{"compound": "ScAu2 (001) surface", "space_group": "I4/mmm, No. 139", "system": "slab thickness = 17.6 Å", "method": "WC", "workfunction [eV]": 4.49}
{"compound": "niobium hemicarbide (10-10) surface", "space_group": "P-3m1, No. 164", "system": "slab thickness = 16.3 Å", "method": "revPBE", "workfunction [eV]": 2.58}
{"compound": "NiPd (11-20) surface", "space_group": "R-3m, No. 166", "system": "slab thickness = 3.9 Å", "method": "LDA", "workfunction [eV]": 5.10}
{"compound": "LiBC5 (010) surface", "space_group": "Amm2, No. 38", "system": "slab thickness = 3.8 Å", "method": "RPBE", "workfunction [eV]": 5.60}
{"compound": "Ta2CAl (11-20) surface", "space_group": "R-3m, No. 166", "system": "slab thickness = 7.7 Å", "method": "GGA-PBE", "workfunction [eV]": 3.33}
{"compound": "khatyrkite (Al2Cu)", "system": "(101) face, slab thickness = 5.6 Å", "method": "optB88-vdW", "workfunction [eV]": 4.50}
{"compound": "Ni2MnGa (100) surface", "space_group": "I4/mmm, No. 139", "system": "slab thickness = 3.7 Å", "method": "GGA-PBEsol", "workfunction [eV]": 4.39}
{"compound": "TaRuCoAl", "space_group": "P4mm", "system": "(110) surface, 8.8 Å film", "method": "revPBE", "workfunction [eV]": 4.46}
{"compound": "tetragonal WSi2", "space_group": "I4/mmm", "system": "(110) surface, 4.5 Å film", "method": "optB88-vdW", "workfunction [eV]": 4.58, "experimental value": "WSi2 (I4/mmm): work function = 4.7 eV (300 K)"}
{"compound": "LiSr2Ge3 (010) surface", "space_group": "Pnnm, No. 58", "system": "slab thickness = 11.7 Å", "method": "r²SCAN", "workfunction [eV]": 2.41}
{"compound": "YSn3", "space_group": "Pm-3m", "system": "(111) surface, 8.0 Å film", "method": "RPBE", "workfunction [eV]": 3.78}
{"compound": "TaAl3", "system": "(100) film, about 8 Å thick, with Ni for the outermost Al", "method": "GGA-PBE", "workfunction [eV]": 4.45}
{"compound": "yttrium nickel borocarbide (100) surface", "space_group": "I4/mmm, No. 139", "system": "slab thickness = 5.3 Å", "method": "rev-vdW-DF2", "workfunction [eV]": 4.33}
{"compound": "Ti3Nb3Bi2 (10-10) surface", "space_group": "R32, No. 155", "system": "slab thickness = 8.7 Å", "method": "r²SCAN", "workfunction [eV]": 3.71}
{"compound": "CoPd2Ni (110) surface", "space_group": "Pmm2, No. 25", "system": "slab thickness = 6.4 Å", "method": "GGA-PBEsol", "workfunction [eV]": 5.17}
{"compound": "diarsenic tritelluride", "system": "Se replacing As (Se_{As}) (6-fold site) in a sheet, substitution level 1/12", "method": "LAK", "workfunction [eV]": 3.99}